Computed values

β-Si3N4 [P63/m], N on Si's site, net spin 0 μB at charge -3 and 1 μB at charge -4, in a metastable form at charge -3 by HISS (remark: a lower electronic state was found; one charge is never the lowest (negative U); the same atoms are lower as another defect; an unsure charge correction; such values missed their lab check) => vertical absorption energy for exciting an electron from the defect at charge -4 to the conduction band 3.54 eV, vertical luminescence energy for valence-band hole capture, initial defect charge -4 3.08 eV
baddeleyite-type HfO2, lithium substitutional on hafnium (Li_{Hf}), net magnetization 1 μB (q = -2), 0 μB (q = -3) by DD-r2SCAN (remark: one charge is never the lowest (negative U); the host also self-traps holes; such values missed their lab check) => vertical optical ionization energy, hole to the valence band, initial charge state -2 3.49 eV
β-Ga2O3, nitrogen substitutional on oxygen (N_{O}), O sublattice position coordinated by 3 Ga atoms, mean separation 1.91 Å, total spin magnetization 0 μB (charge state +3), 1 μB (charge state +2), metastable state of the +3 defect by DD-r2SCAN (remark: one charge is never the lowest (negative U); a lower electronic state was found; the host also self-traps holes; such values missed their lab check) => vertical optical ionization energy, hole to the valence band, initial charge state +3 2.81 eV